Calculated properties

| Crystal | Symmetry | Method | Result |
|---|---|---|---|
| NbOF2 | P4/mmm | LAK | density of states within about 0.2 eV of the Fermi energy 0.498 states/eV per atom; ⟨v_F⟩ 4.016 10⁵ m/s |
| CaLaAg | I4mm | r²SCAN | cell volume per atom 32 Å^3/atom |
| ZnGa2S4 | P-3m1 | vdW-DF3-opt1 | computed bandgap 0.6 eV |
| Ca3Ta2O3S4 | P63 | r²SCAN | formation energy -2.3 eV atom⁻¹ |